DFT results

When D024 Pt3Zr (P6_3/mmc, hexagonal) (r²SCAN geometry) is calculated with LAK + Boltzmann transport with a constant mean free path (remark: the same calculation in r2SCAN missed its lab check; so anisotropic that a polycrystal's value can lie far from the mean), the single-band carrier concentration at 295 K from the absolute value of the mean RH is 1.37 ×10²² cm⁻³ and the Hall mobility per nm of mean free path at 295 K is 0.774 cm²/Vs.

We ran r2SCAN+rVV10 on Gd-doped wurtzite Al0.83Sc0.17N with Gd on 8.33% of cation sites (zero stress, one Al36Sc8Gd4N48 special quasirandom structure (SQS)) and found that its effective coordination number of N is 3.7 and its average first-shell bond length of N is 1.937 Å.

When (cyclopentadienyl)tris(dimethylamido)hafnium adsorbed on a full inhibitor layer of hexanethiol (bound by HexSH + OH* → C6H13S* + H2O; 4.2 per nm²) on amorphous HfO2 with 6.7 OH per nm² (1.19 nm² cell) is calculated with transition-state theory on rev-vdW-DF2//r2SCAN+rVV10 (remark: not checked against measurements; one patch of a glass that a learned potential made; with estimated vibrations), the log10(k_des/s⁻¹) for molecular desorption at 150 °C is 12.8.

We ran rev-vdW-DF2 on the surface reaction CH3I_ads → CH3_ads + I_ads on single-crystal Cu(111) (remark: this method missed its lab check) and found that its forward activation barrier from the adsorbed reactant is 0.64 eV and its apparent activation energy relative to the gas-phase reactant is 0.06 eV.

When interstitial P in C (Fd-3m) is calculated with r2SCAN (remark: the spin is unsure; a lower state may be missing), the number of singly occupied orbitals in the +1 charge state is 0.0, the number of singly occupied orbitals in the 0 charge state is 1, the number of singly occupied orbitals in the -1 charge state is 0.0 and the local magnetic moment on the P atom in charge state 0, within its PAW sphere is 0.00 Bohr magnetons.

When lone platinum atom on a free-standing one-layer 1T-PtS2 membrane with one missing S atom in the top face is calculated with rev-vdW-DF2 on r2SCAN+rVV10 geometries (remark: the same calculation in r2SCAN+rVV10 missed its lab check), the Eb at the lowest-energy site, relative to the free atom (positive = bound) is 5.62 eV, the energy of the transition state for crossing the sheet, with the free atom as zero is -1.98 eV, the ΔE_min (ref. adatom on pristine sheet) is -2.13 eV and the energy difference between the penetration transition state and an adatom on the pristine sheet, positive if the transition state is higher is 1.50 eV.

When one Hf atom filling a monovacancy 2.3 Å beneath the Pd(111) surface is calculated with rev-vdW-DF2, the h_Hf above the clean-surface top atomic plane is -2.15 Å, the Hf displacement from the ideal lattice site is 0.11 Å, the distance between Hf and the closest Pd atom is 2.73 Å, the Bader charge on Hf is 1.73 e and the maximum displacement of the host atoms is 0.06 Å.

When the formation of the RuBr2⁺/Br⁻ ion pair in electron collisions with free RuBr3 molecules is calculated with ωB97M-V//ωB97X-D3(BJ) (remark: not checked against measurements; a ground state's spin is unsure), the thermochemical threshold Eth(0 K) is 7.95 eV.

When the reaction CCHCH2CH(O)CHC* + O* → CCHCH(O)CH2CC* + OH* on W(110) is calculated with harmonic transition-state theory on r2SCAN+rVV10//rev-vdW-DF2 (remark: the same calculation in rev-vdW-DF2 missed its lab check on barriers), the log10 of the site-normalized forward rate constant in s⁻¹ at unit coverages, 200 °C is -3.2, the log10 of the site-normalized forward rate constant in s⁻¹ at unit coverages, 300 °C is -0.4, the log10 of the site-normalized forward rate constant in s⁻¹ at unit coverages, 400 °C is 1.6 and the log10 kb (s⁻¹ per site, unit coverages) at 300 °C is 1.7.

We ran PBEsol (partly with r2SCAN force constants) + T-matrix and Boltzmann transport on Ta incorporated on the Ga sublattice in zinc blende gallium phosphide (neutral defect with 2 unpaired electrons, concentration 1 × 10²⁰ cm⁻³) (remark: the same calculation in r2SCAN missed its lab check; leaves out scattering by the defect's spin or reorientation; from a small supercell, whose images affect the defect strongly) and found that its avg. phonon-defect relaxation rate 1/τ_def (f = 0.5 THz) is 0.042 ns⁻¹, its avg. phonon-defect relaxation rate 1/τ_def (f = 1 THz) is 0.89 ns⁻¹, its avg. phonon-defect relaxation rate 1/τ_def (f = 1.5 THz) is 9.1 ns⁻¹, its avg. phonon-defect relaxation rate 1/τ_def (f = 2 THz) is 120 ns⁻¹ and its avg. phonon-defect relaxation rate 1/τ_def (f = 3 THz) is 57 ns⁻¹.

We ran r2SCAN on in-plane diffusion of Cr in the Σ = 7 (321)[-111] symmetric tilt grain boundary of Au (fcc) (remark: this method missed its lab check) and found that its segregation energy referenced to the solute's lowest-energy site in bulk Au (negative values favor segregation) is 0.00 eV.

When polar orthorhombic (Pca21) Hf0.5Zr0.5O2 with Gd on 6.25% of the cation sites and compensating vacancies on 1.56% of the O sites ((111) film at -1% biaxial strain, one quasi-random Hf15Zr15Gd2O63 cell, single domain, axis 1 the long one and 3 along the polarization as counted from fluorite) is calculated with r2SCAN+rVV10 (remark: not checked against measurements), the piezoelectric modulus e33 is -1.63 C m⁻², the piezoelectric modulus e31 is -1.12 C m⁻², the piezoelectric modulus e32 is -1.63 C m⁻², the piezoelectric modulus e15 is -0.15 C m⁻² and the piezoelectric modulus e24 is 0.68 C m⁻².

When the reaction Rh(CH2CHCH2)3(g) + AlCl3(g) + 3 H2(g) → RhAl(s) + 3 CH3CHCH2(g) + 3 HCl(g) is calculated with r2SCAN+rVV10//rev-vdW-DF2 (remark: this method missed its lab check, putting depositions too far uphill), the ΔE_elec of reaction is -1.17 eV, the free energy change of the reaction at 200 °C, 1 bar of each gas is -2.11 eV, the free energy change of the reaction at 300 °C, 1 bar of each gas is -2.35 eV and the free energy change of the reaction at 400 °C, 1 bar of each gas is -2.58 eV.

We ran r2SCAN on wurtzite GaN with Mg on 33.3% of the cation sites and Ta on 16.7% of the cation sites (stress-free, one quasi-random Ga24Mg16Ta8N48 cell) (remark: not checked against measurements) and found that its piezoelectrically stiffened longitudinal sound velocity along the c axis is 6.21 km s⁻¹.

When an O atom (bonded to 2 In and 2 Zn; 2.95 Å from the defect) at an O vacancy holding one H (charge -1; as H on metal; the missing O was bonded to 2 In and 1 Zn; nearest metals Zn at 1.8 Å, In at 2.1 Å, In at 2.3 Å, In at 3.3 Å and In at 3.4 Å) in non-crystalline In–Ga–Zn oxide with [In]:[Ga]:[Zn] = 2:1:3 is calculated with LAK on r2SCAN geometries (remark: such values missed their lab check; a learned potential made the glass; metals trap two of the electrons, and in HSE06 such forms are almost never as stable as charge +1; includes a lasting rearrangement of the glass), the NQCC C_Q for ¹⁷O is -1.87 MHz.

When the reaction 1/2 [RhCl(PF3)2]2(g) + SiHCl3(g) + 3/2 H2(g) → RhSi(s) + 2 PF3(g) + 4 HCl(g) is calculated with r2SCAN+rVV10//rev-vdW-DF2 (remark: this method missed its lab check, putting depositions too far uphill), the ΔE_elec of reaction is 2.29 eV, the free energy change of the reaction at 200 °C, 1 bar of each gas is -0.05 eV, the free energy change of the reaction at 300 °C, 1 bar of each gas is -0.50 eV and the free energy change of the reaction at 400 °C, 1 bar of each gas is -0.95 eV.

We ran HSE06 on model 2 of the a-SiO2/a-InGaZnO4 interface with a nearby O vacancy and added H (depth in a-InGaZnO4 = 1.2 Å, relative to interface 1) (remark: one site in one model; the defect moves or rebonds away from this site; a nearby site is lower; a lower structure may be missing; the passivant doesn't stay bonded at the defect; binding against interstitial H probably comes from the glass's unlike sites, not an attraction; an unsure charge correction; its depth differs with its charge; not checked against measurements) and found that its E_bind (> 0 if bound) relative to interstitial H 5.0 Å into amorphous InGaZnO4, EF at mid-gap (a-InGaZnO4) is 0.88 eV.

When L12 Pt3Ag (Pm-3m) (averaged over orientations, single crystal with fully diffuse surfaces) is calculated with PBEsol + a Boltzmann size-effect model (remark: not checked against measurements; its bulk resistivity comes from a calculation that missed its lab check), the electrical resistivity at T = 295 K for a square cross-section interconnect line with 5 nm width is 22.1 μΩ cm, the electrical resistivity at T = 295 K for a square cross-section interconnect line with 10 nm width is 15.0 μΩ cm, the electrical resistivity at T = 295 K for a square cross-section interconnect line with 20 nm width is 11.3 μΩ cm and the electrical resistivity at T = 295 K for a square cross-section interconnect line with 50 nm width is 8.99 μΩ cm.

When a substitutional Be dopant in diamond cubic silicon (lowest-energy configuration for each charge state) is calculated with HSE06, the relaxation volume for q = -1, EF at the VBM is -6.5 Å³, the relaxation volume at charge -1, Fermi level at the bottom of the conduction band is -3.7 Å³, the slope of defect formation energy vs. (001) biaxial tensile strain, charge state -1, Fermi level at VBM is 50 meV/%, the strain sensitivity of the defect formation energy under [110] uniaxial tensile stress, signed minimum over orientations (q = -1, Fermi level at VBM) is -1 meV/% and the upper limit over orientations of the formation energy vs. tensile strain slope, uniaxial stress along [110], charge -1, Fermi energy at the valence band edge is 48 meV/%.

When a surface Si atom (bonded to 3 N, and to C of the adsorbate; 1.2 Å below the adsorbate-free surface's top heavy atom) beside reacted AlMe3 (split into C2H6AlF (with F from the slab, with no bond to the surface) and CH3 (on Si)) on β-Si3N4(0001) with 6.0 F and 6.0 NH per nm² (adsorbed at a surface density of 0.67 × 10¹⁴ per cm²) is calculated with r2SCAN on r2SCAN+rVV10 geometries (remark: other products may be lower), the ground-state q_Bader(Si) is 3.02 e and the Bader charge of Si with the core hole (hole charge included) is 2.76 e.

We ran r2SCAN-D4//ωB97X-D3(BJ) on the gas-phase dissociative ionization e⁻ + tBu-dad → (CH3)3CNCHCHNC(CH2)(CH3)2 + H⁺ + 2 e⁻ (parent molecule: 1,4-di-tert-butyl-1,4-diazabutadiene) and found that its thermochemical threshold Eth(0 K) is 17.72 eV.

We ran transition-state theory with Eckart tunneling on r2SCAN-D4//ωB97X-D3(BJ) on the gas-phase reaction MoH2Cp2 + cyclo[OSiH2OSiH2OSiH2] → MoH(OSiH2OSiH2OSiH3)Cp2 (second reactant: a molecular model of a siloxane ring of three Si; surface modeled: silica) (remark: not checked against measurements; part of the path wasn't followed, so the barrier may be higher) and found that its common logarithm of the high-pressure limiting rate coefficient in cm³ molecule⁻¹ s⁻¹ at 100 °C is -41.7, its common logarithm of the high-pressure limiting rate coefficient in cm³ molecule⁻¹ s⁻¹ at 200 °C is -36.1, its common logarithm of the high-pressure limiting rate coefficient in cm³ molecule⁻¹ s⁻¹ at 300 °C is -32.4 and its common logarithm of the high-pressure limiting rate coefficient in cm³ molecule⁻¹ s⁻¹ at 400 °C is -29.7.

When a surface Ta atom (bonded to 5 N, and to N and Si of the adsorbate; 0.4 Å below the adsorbate-free surface's top heavy atom) beside reacted SiH3(NiPr2) (split into C6H16NSi (on N and Ta) and H (on Ta)) on clean, distorted cubic TaN(100) surface (adsorbed at a surface density of 0.65 × 10¹⁴ per cm²) is calculated with PBEsol ΔSCF on r2SCAN+rVV10 geometries (remark: its lab check passed, but had no case like this; the thin slab distorts; the surface is metastable, as it has a lower form; the slab is probably too thin, so it may be 0.4 eV off; other products may be lower), the Ta 4f7/2 BE shift from the substrate signal is -0.09 eV.

We ran ωB97X-D3(BJ) on gaseous WCl2(NH2)⁺ (triplet, cation of: amidodichlorotungsten) (remark: a ground state's spin is unsure) and found that its W–Cl distance (center to ligand) is 2.194 Å, its distance between W and N is 1.867 Å, its Cl–W–Cl interatomic angle is 115 deg and its ∠Cl–W–N is 122 deg.

When a Bi atom (bonded to 3 Cl) of gaseous bismuth trichloride (BiCl3) (free molecule) is calculated with PBEsol ΔSCF on r2SCAN+rVV10 geometries (remark: its lab check passed, but lacked some of these elements; its calibration, in a metal, may not carry over), the binding energy Eb of the bismuth 4f7/2 level with respect to the vacuum level on a scale anchored to one measured peak is 166.58 eV.

We ran r2SCAN on tetragonal (P42/nmc) HfO2 with Nd on 6.25% of the cation sites and compensating vacancies on 1.56% of the O sites (clamped to the polar phase's (111) plane at +2% biaxial strain, in its own lowest orientation, one quasi-random Hf30Nd2O63 cell) (remark: not checked against measurements; the tetragonal cell is distorted, and is tetragonal only on average) and found that its pseudocubic lattice parameter, shortest axis is 5.126 Å, its median of the three pseudocubic lattice parameters is 5.167 Å and its largest of the three pseudocubic cell lengths is 5.200 Å.

When gaseous Mo(tBu)Cl5⁻ (doublet, rearranged, anion of: (tert-butyl)pentachloromolybdenum) is calculated with ωB97X-D3(BJ) (remark: lacks the spin-orbit correction), the Hirshfeld charge of the molybdenum atom is 0.37 e, the lowest Hirshfeld partial charge on any Cl atom is -0.38 e, the most positive Hirshfeld charge on a single Cl atom is 0.06 e, the Hirshfeld atomic spin population of molybdenum is 0.82, the least positive Hirshfeld spin population of any chlorine atom is 0.01 and the maximum Hirshfeld net spin (α − β) at any one chlorine centre is 0.08.

We ran r2SCAN + a Boltzmann size-effect model on D019 Al3Y (P6_3/mmc, hexagonal) ((11-20) surface orientation, [0001] transport direction, no grain boundaries, purely diffuse surface scattering) (remark: not checked against measurements; its bulk resistivity comes from a calculation that missed its lab check) and found that its thin-film resistivity at 295 K and 5 nm thickness is 14.6 μΩ cm, its thin-film resistivity at 295 K and 10 nm thickness is 12.2 μΩ cm and its thin-film resistivity at 295 K and 20 nm thickness is 10.8 μΩ cm.

We ran HSE06 ΔSCF on r2SCAN geometries on a Zn atom (neighbours O at 1.95, 1.98, 2.05 and 2.07 Å; nearest metal In at 3.11 Å) in amorphous In-Ga-Zn oxide (In:Ga:Zn = 1:3:6) (defect-free, quenched sample 3) (remark: not checked against measurements; a learned potential made the glass) and found that its core-electron binding energy shift ΔCEBE of Zn 2p from the Zn mean in the defect-free film is -0.26 eV.

When the gas-phase reaction Se(NMe2)2 → SeH(NMe2) + MeN=CH2 is calculated with CCSD(T)//PBE0-D3(BJ) (remark: not checked against measurements), the enthalpy of activation, ΔH‡, at T = 298 K for one step is 191.4 kJ mol⁻¹.

We ran r2SCAN-D4//ωB97X-D3(BJ) on the gas-phase dissociative electron attachment e⁻ + W(vinyl)F5 → WF5⁻ + C2H3 (remark: not checked against measurements) and found that its thermochemical threshold Eth(0 K) is 0.43 eV.

When Al(C2H5)2(hfac) adsorbed on Al-terminated θ-CuAl2(001) (hfac: hexafluoroacetylacetonate) is calculated with RPBE//rev-vdW-DF2 (remark: the same calculation in rev-vdW-DF2 missed its lab check), the E_ads (negative if bound) is -0.54 eV and the ΔE_form, energy zero set by solid Al and CH4, H2O, HF and H2 gases is 12.44 eV.